crystal	system	theory	remark	result
bare Rh(111)	ordered monolayer of the amine C18H39N (R-NH2 → RNH2*, R = octadecyl), 4.02 molecules per nm², 1 per cell	optB88-vdW on rev-vdW-DF2 geometries	not checked against measurements	average reaction energy per adsorbate (uncoated surface and gas as reference, negative = favourable) -3.23 eV
unpassivated (010) face of β-Ga2O3	ordered monolayer of the carboxylic acid C9H18O2 (R-COOH → RCOO* + H*, R = octyl, H* on a surface anion), Γ = 1.46 molecules nm⁻², 1/cell	BEEF-vdW on rev-vdW-DF2 geometries	not checked against measurements; the uncoated surface has a lower, rebuilt form	average reaction energy per adsorbate (uncoated surface and gas as reference, negative = favourable) -3.43 eV
unmodified NiAl (110) surface	ordered monolayer of the phosphonic acid C4H11O3P (R-PO(OH)2 → RPO3* + H2, R = butyl), Γ = 3.46 molecules nm⁻², 2/cell	r²SCAN+rVV10 on rev-vdW-DF2 geometries	not checked against measurements; the molecules pull a cation off the surface, and may etch it	average reaction energy per adsorbate (uncoated surface and gas as reference, negative = favourable) -3.20 eV
pristine (110) surface of rutile TiO2	ordered monolayer of the phosphonic acid C11H23O3P (R-PO(OH)2 → RPO3H* + H*, R = undec-10-enyl, H* on a surface anion), Γ = 3.49 molecules nm⁻², 2/cell	optB88-vdW on rev-vdW-DF2 geometries	not checked against measurements; sensitive to the slab's thickness; protons moved, so the layer isn't quite the equation's product	average reaction energy per adsorbate (uncoated surface and gas as reference, negative = favourable) -3.64 eV
pristine (111) facet of Pt	ordered monolayer of the alkyne C14H26 (R-C≡CH → RCC* + ½ H2, R = dodecyl), Γ = 5 molecules nm⁻², 1/cell	rev-vdW-DF2	not checked against measurements	average reaction energy per adsorbate (uncoated surface and gas as reference, negative = favourable) -2.14 eV; monolayer formation energy per unit area from the uncoated surface and the gas (negative if favourable) -10.7 eV/nm²; work function Φ of the uncoated substrate 5.98 eV
unmodified RuAl (110) surface	ordered monolayer of the phosphonic acid C11H23O3P (R-PO(OH)2 → RPO3H* + ½ H2, R = undec-10-enyl), Γ = 3.19 molecules nm⁻², 2/cell	r²SCAN+rVV10 on rev-vdW-DF2 geometries	not checked against measurements; r2SCAN+rVV10's magnetism here may be an artefact	average reaction energy per adsorbate (uncoated surface and gas as reference, negative = favourable) -2.89 eV; work function Φ of the uncoated substrate 4.82 eV
bare CoSi2(111), ending in a Si-Co-Si trilayer	ordered monolayer of the amine C10H6F17N (R-NH2 → RNH2*, R = 1H,1H,2H,2H-perfluorodecyl), Γ = 3.28 molecules nm⁻², 2/cell	rev-vdW-DF2	not checked against measurements	average reaction energy per adsorbate (uncoated surface and gas as reference, negative = favourable) -1.43 eV; monolayer formation energy per unit area from the uncoated surface and the gas (negative if favourable) -4.7 eV/nm²; work function Φ of the uncoated substrate 5.32 eV
pristine (111) facet of Al	ordered monolayer of the phosphonic acid C11H25O4P (R-PO(OH)2 → RPO3H* + ½ H2, R = 11-hydroxyundecyl), Γ = 3.63 molecules nm⁻², 1/cell	r²SCAN+rVV10 on rev-vdW-DF2 geometries	not checked against measurements; a thicker slab binds a little more weakly	average reaction energy per adsorbate (uncoated surface and gas as reference, negative = favourable) -3.43 eV
unmodified TiN (100) surface	ordered monolayer of the thiol C11H22S (R-SH → RS* + ½ H2, R = undec-10-enyl), Γ = 3.2 molecules nm⁻², 2/cell	r²SCAN+rVV10 on rev-vdW-DF2 geometries	not checked against measurements	average reaction energy per adsorbate (uncoated surface and gas as reference, negative = favourable) -2.18 eV; work function Φ of the uncoated substrate 2.79 eV
wurtzite ZnO, clean (10-10) surface	ordered monolayer of the phosphonic acid C2H7O3P (R-PO(OH)2 → RPO3H* + H*, R = ethyl, H* on a surface anion), Γ = 2.39 molecules nm⁻², 2/cell	r²SCAN+rVV10 on rev-vdW-DF2 geometries	not checked against measurements; protons moved, so the layer isn't quite the equation's product	average reaction energy per adsorbate (uncoated surface and gas as reference, negative = favourable) -3.74 eV
unmodified GaN (10-10) surface	ordered monolayer of the amine C6H7N (R-NH2 → RNH2*, R = phenyl), Γ = 4.06 molecules nm⁻², 2/cell	r²SCAN+rVV10 on rev-vdW-DF2 geometries	not checked against measurements; protons moved, so the layer isn't quite the equation's product	average reaction energy per adsorbate (uncoated surface and gas as reference, negative = favourable) -2.69 eV
pristine (111) facet of Ni	ordered monolayer of the thiol C10H5F17S (R-SH → RS* + ½ H2, R = 1H,1H,2H,2H-perfluorodecyl), Γ = 3.21 molecules nm⁻², 1/cell	rev-vdW-DF2	not checked against measurements	average reaction energy per adsorbate (uncoated surface and gas as reference, negative = favourable) -2.42 eV; monolayer formation energy per unit area from the uncoated surface and the gas (negative if favourable) -7.8 eV/nm²; work function Φ of the uncoated substrate 5.38 eV